{"compound": "PtGaSi", "space_group": "R-3m", "method": "r²SCAN", "bulk modulus [GPa]": 143}
{"compound": "Mn2BiSb", "space_group": "Pmmn", "method": "r²SCAN", "bulk modulus [GPa]": 50}
{"compound": "SiCl4", "space_group": "Pbcn", "method": "r²SCAN", "bulk modulus [GPa]": 3}
{"compound": "Li5Fe7O3F13", "space_group": "P1", "method": "r2SCAN+U", "bulk modulus [GPa]": 73}
{"compound": "TaBe2C2", "space_group": "P-3m1", "method": "r²SCAN", "bulk modulus [GPa]": 263}
{"compound": "Mn2FeB2", "space_group": "P4/mbm", "method": "r²SCAN", "bulk modulus [GPa]": 222}
{"compound": "Li5BeMn2N3S", "space_group": "Pc", "method": "r²SCAN", "bulk modulus [GPa]": 74}
{"compound": "Cr12O17", "space_group": "C2", "method": "r2SCAN+U", "bulk modulus [GPa]": 208}